DFT results

Ni<sub>3</sub>In<sub>2</sub>Sb<sub>2</sub> [Cm, monoclinic], (0 1 0) surface, 6.1 Å film / r²SCAN (remark: doubtful: it includes the strain energy of another functional's geometry) / surface energy: 1.05 J/m²
GeS [R3m, rhombohedral], (11-20) surface, 9.4 Å film / PBEsol / surface energy: 0.36 J/m²